We ran DFT-PBEsol on tetragonal PtF$_{4}$ [I4$_{1}$md] (+1.5% axial strain in the [110] direction) (remark: doubtful: the cells may differ in a second way, such as a distortion that only some of them made, so their differences needn't come from the stated change) and found that its conduction-band effective mass is 4.03 m0.